PBEsol predicts that an As_S center in Li₃NbS₄ (lithium niobium sulfide) [P4̄3m] (12.5% As-doped) has a M_tot per cell of 1 μ_B and a highest spin magnetic moment among all atomic sites of 0.291 μ_B. PBE predicts that Bi substituting for Nb in TaNbC2 [P-3m1] (1 in 8) has a unit-cell parameter a of 3.733 Å, a unit cell dimension c of 8.999 Å, an average bond length at the dopant site (5 nearest neighbors) of 2.341 Å and a ΔV_atom/V_atom of 2.850 %. r2SCAN gives a neutral K vacancy (next to 6 Cl) in K4ICl3 [Pm-3m] (32-atom cell) (remark: doubtful) a M_tot per cell of 0.248 μ_B and a highest spin magnetic moment among all atomic sites of 0.024 μ_B. PBEsol predicts that the (112̄0) Ga₃AsSb₂ surface [P3m1] (6.3 Å thin film) has a CBM depth below vacuum of 4.74 eV.